First-principles data

ScZr5Ru4 (space group P4/mmm), Hf(Zr) (site 3 of 3), 1 in 20; OFR2; near-Fermi-level density of states (DOS, window half-width ≈ 0.4 eV) 0.765 states/eV per atom
LaRh2P2 (space group Cmme), Y substituting for La, 1 in 6; optB88-vdW; near-Fermi-level density of states (DOS, window half-width ≈ 0.4 eV) 0.516 states/eV per atom
Mg4RhCu3 (space group P4/mmm), V(Cu) (q = 0) (site 1 of 3), 32-atom cell; r2SCAN+SOC; near-Fermi-level density of states (DOS, window half-width ≈ 0.4 eV) 0.379 states/eV per atom
Rb2VCl5Br (space group I4mm); vdW-DF-cx; near-Fermi-level density of states (DOS, window half-width ≈ 0.4 eV) 0.447 states/eV per atom; spin polarization near EF 99.54 %; largest single-site spin moment (m_max) 1.028 μ_B